First-principles data

Calculations on [Ni(NH₃)₅(H₂O)]³⁺ in aqueous solution (doublet state, octahedral geometry) with ωB97M-V/SMD//B3LYP-D4 with no outer waters yield an E_HOMO of -10.741 eV, a LUMO eigenvalue (state may have diffuse character) of -2.114 eV, a ΔG_solv (implicit solvent) of -1860.3 kJ mol⁻¹ and a magnitude of the dipole moment with the center of mass as origin of 1.91 D.